Calculated properties

DFT-PBE run on Cd2SeTe (P-4m2) finished: V/N = 33.0 Å3/atom
DFT-PBE run on HfSi3O8 (P-4m2), at 12 GPa finished: V/N = 9.6 Å3/atom
revPBE+D3(BJ) run on Mg5Zn2O7 (I4/mmm) finished: calculated energy band gap = 2.48 eV
DFT-PBEsol run on orthorhombic MgGeN2 (Pna21) finished: wavenumber of the lowest-lying optical phonon at the Brillouin zone centre (negative if imaginary) = 159.9 cm-1, mean electronic dielectric constant ε∞ = 4.994, isotropically averaged refractive index n(λ → ∞) = 2.235
DFT-PBE run on Bi4Se3Te3 (C2) finished: calculated Eg^dir = 0.600 eV
MACE-MPA-0+D3(BJ) (machine-learned potential) run on Pb2ZrGeO6 (Pmm2) (remark: without LO-TO splitting) finished: highest phonon wavenumber at q = 0 (without LO–TO splitting) = 681 cm-1
DFT-PBEsol run on NiAs2 (C2/c), +3% axial strain along [001] at fixed cross-section (remark: without LO-TO splitting) finished: highest phonon wavenumber at q = 0 (without LO–TO splitting) = 298 cm-1
DFT-PBEsol run on KMgYN2 (P-4m2), at 1 GPa finished: calculated energy band gap = 1.16 eV
DFT (LDA) run on BeSiN2 (P-6m2) finished: DOS within ~0.2 eV of EF = 0.104 states/eV per atom
DFT (LDA) run on MgZn4S5 (R3m) finished: CBM effective mass = 0.18 mₑ
DFT (LDA) run on Pt4GeSi (P-6m2) (remark: doubtful: it includes the strain energy of another functional's geometry) finished: E_f = -0.32 eV per atom
DFT-PBE run on Li2TaNbO6 (R3), pressurized to 2.5 GPa finished: directionally averaged hole effective mass (harmonic mean) = 1.782 mₑ
DFT-PBE run on YAgZnP2 (P3m1), cell parameters taken from LaAgZnP2 finished: calculated Eg^dir = 0.646 eV
DFT-PBEsol run on LiIrGa2 (Fm-3m), (001) plane strained biaxially by +3% finished: DOS within ~0.2 eV of EF = 0.395 states/eV per atom, average Fermi velocity = 7.876 10⁵ m/s, mean in-plane stress σ∥ (positive = tensile) = 2.966 GPa
GFN1-xTB (tight binding) run on TiPt2Se6 (P-3m1) finished: DOS within ~0.2 eV of EF = 0.813 states/eV per atom
PET-OMat-S (machine-learned potential) run on half-Heusler LaPtBi (remark: without LO-TO splitting) finished: highest phonon wavenumber at q = 0 (without LO–TO splitting) = 128 cm-1